We ran r²SCAN on Ge4O24Sr8TiZr3 (Pm-3m) and found that its E_form is -3.03 eV/atom.
We ran r²SCAN on the (1 1 0) face of Ba2O9Ru3 (I23) and found that its surface formation energy is 0.93 J m⁻².
We ran r²SCAN on C2MoTi (P63/mmc) and found that its ρ_calc is 6.87 g/cm³, its energy relative to competing phases is 10 meV per atom, its cohesive energy is 7.00 eV/atom and its DOS at EF is 0.18 per eV per atom.
When MoO6W (P-1) is calculated with r2SCAN+U, the theoretical band gap is 2.20 eV.
When hollandite O2Ti (I4/m) (temperature: 300) is calculated with r²SCAN, the κL,c(300 K) from DFT (r2SCAN) + phonon BTE is 8.94 W m-1 K-1. Experimentally, O2Ti (phase not stated) has a thermal conductivity of 12.6 W/(m K) (along c, 309 K).
When Gd2O3 (C2/m) is calculated with HSE06, the theoretical min. direct gap is 5.25 eV and the theoretical band gap in the presence of spin-orbit coupling is 5.24 eV. Measurements on Gd2O3 (Ia-3) find a band gap of 5.2 eV.
When the (100) surface of Sc5Tl2O2 (P4/mmm) is calculated with r²SCAN, the surface formation energy is 1.23 J m⁻².
When B3BeMn (P2/m) is calculated with r²SCAN, the E_form is -0.12 eV/atom.
When La2O2Te (I4/mmm) is calculated with r²SCAN, the ρ_calc is 6.47 g/cm³, the energy relative to competing phases is -219 meV per atom and the cohesive energy is 6.46 eV/atom.
We ran r²SCAN on BrCaFHg3 (P4/nmm) (remark: with spin-orbit coupling) and found that its energy relative to competing phases is 47 meV per atom.
When CrGe2Hf2N8Ta (P2221) is calculated with GGA-PBEsol, the net magnetic moment μ is 0.00 Bohr magnetons per atom.
When CrMoN4 (P-6m2) is calculated with r²SCAN, the volume is 8.7 A^3/atom.